We ran LDA on a neutral vacancy on the selenium sublattice in a sheet of PtPd2Te3Se3 (36-atom supercell, referenced to the pure elements) (remark: doubtful: it includes the strain energy of another functional's geometry) and found that its ΔEf is 1.5 eV. When a neutral S interstitial in Zr4SnS8 (R-3m) (26-atom cell, from the pure elements) is calculated with PBEsol, the ΔEf is 1.0 eV.